Simulation summary

[HSE06 with spin–orbit coupling] cubic Ga4As3N (P-43m), electrons as charge carriers: thermopower at 600 K for a doping level of 1e+18 cm⁻³ = -15 μV K⁻¹, thermopower at 600 K for a doping level of 1e+19 cm⁻³ = -39 μV K⁻¹, thermopower at 600 K for a doping level of 1e+20 cm⁻³ = -68 μV K⁻¹
[r²SCAN] monoclinic Rb3CuO2 (P21/c), evaluated at temperature T = 300 K: single-grain lattice thermal conductivity κ_l (a axis, 100 nm grain) = 0.68 W/m-K, lattice thermal conductivity along the b axis within a single 100 nm grain = 0.66 W/m-K, lattice contribution to the thermal conductivity along c within one grain of size 100 nm = 0.62 W/m-K
[r²SCAN] monoclinic Ca2Ni2Zn3 (C2/m): plasma energy ħω_p = 4.6 eV, root-mean-square Fermi velocity = 0.52 ×10⁶ m/s, spin-summed density of states at the Fermi energy = 0.52 per eV per atom, total e–ph coupling constant = 0.33, electron–phonon transport coupling constant λ_tr = 0.33, λ_tr-weighted median phonon energy = 14 meV
[HSE06 with spin–orbit coupling] monoclinic barium metasilicate (C2/c), holes (remark: The holes are so heavy that they may hop rather than move in bands, which the calculation assumes): thermopower at 900 K for a doping level of 1e+18 cm⁻³ = 832 μV K⁻¹, thermopower at 900 K for a doping level of 1e+19 cm⁻³ = 634 μV K⁻¹, thermopower at 900 K for a doping level of 1e+20 cm⁻³ = 436 μV K⁻¹, thermopower at 900 K for a doping level of 1e+21 cm⁻³ = 240 μV K⁻¹
[r²SCAN] KLiSO4 (P31c): ν of the strongest IR band = 1115 cm⁻¹, integrated IR intensity (strongest peak) = 1416 km/mol, IR intensity summed over all modes = 3395 km/mol, highest polar longitudinal optical phonon frequency = 1202 cm⁻¹
[r2SCAN+rVV10] Cs2KBP2 (C2/m): √⟨u²⟩ per Cartesian component for Cs at 0 K = 0.054 Å, √⟨u²⟩ per Cartesian component for K at 0 K = 0.070 Å, √⟨u²⟩ per Cartesian component for B at 0 K = 0.072 Å, √⟨u²⟩ per Cartesian component for P at 0 K = 0.069 Å
[HSE06 with spin–orbit coupling] MgAlBO4 (Pnma), holes: thermopower at 300 K for a doping level of 1e+18 cm⁻³ = 715 μV K⁻¹, thermopower at 300 K for a doping level of 1e+19 cm⁻³ = 517 μV K⁻¹, thermopower at 300 K for a doping level of 1e+20 cm⁻³ = 320 μV K⁻¹, thermopower at 300 K for a doping level of 1e+21 cm⁻³ = 138 μV K⁻¹
[r²SCAN] triclinic lithium tantalate (P-1), evaluated at temperature T = 300 K: median mean free path of heat-carrying phonons = 27 nm, median phonon group velocity (heat-carrying modes) = 3.0 km/s, median lifetime of heat-carrying phonons = 9.2 ps